{"formula": "AlAu₆Mg₈", "sg": "R3̄, No. 148", "xc": "r2SCAN meta-GGA", "cell volume per atom [Å^3/atom]": 19.6}
{"formula": "TlHg2MnCl8", "sg": "P-1", "xc": "r2SCAN+U+rVV10", "separation of the two highest valence bands in the VBM spin channel [eV]": 0.06}
{"formula": "AgAsO₆Se", "sg": "P312, No. 149", "xc": "r2SCAN + SOC", "SOC-corrected r2SCAN band gap [eV]": 0.70}
{"formula": "Rb₂S₆U₂Zr", "sg": "C2/m, No. 12", "xc": "r2SCAN+rVV10", "U 6d partial density of states at the Fermi level per eV per U atom": 0.059, "U 5f partial density of states at the Fermi level per eV per U atom": 0.48, "Zr 4d partial density of states at the Fermi level per eV per Zr atom": 0.099, "S 3p partial density of states at the Fermi level per eV per S atom": 0.027}
{"formula": "NiTe₂Zr", "sg": "Cmce, No. 64", "xc": "r2SCAN+rVV10", "wavelength at the reflectance minimum [nm]": 520, "minimum reflectance of the dip [%]": 34}
{"formula": "Fe₅O₂₄P₆Te", "sg": "P1, No. 1", "xc": "r2SCAN+U shifted to the HSE06 gap", "zero-frequency electronic refractive index": 1.95, "electronic part of the relative permittivity (εel)": 3.81, "589 nm refractive index": 2.15, "birefringence Δn at long wavelengths": 0.090, "refractive-index anisotropy at 589 nm": 0.198, "threshold energy for direct absorption of 1 per micrometer [eV]": 0.99}
{"formula": "γ′-Co₃W", "xc": "r2SCAN meta-GGA", "real part ε1 of the complex permittivity for 633 nm light": 5.2, "dielectric loss factor ε″ at 633 nm wavelength": 65}
{"formula": "Cu₄PtZn₃", "sg": "Pmma, No. 51", "xc": "r2SCAN meta-GGA", "plasma energy ħω_p [eV]": 6.44, "Fermi-surface rms average of vF [×10⁵ m/s]": 8.45, "resistivity–mean free path product (ρλ) [×10⁻¹⁶ Ω m²]": 10.4, "lowest free-carrier plasma energy [eV]": 6.05, "largest principal value of ωp [eV]": 6.66, "resistivity scaling figure of merit ρλ for the best axis [×10⁻¹⁶ Ω m²]": 9.73}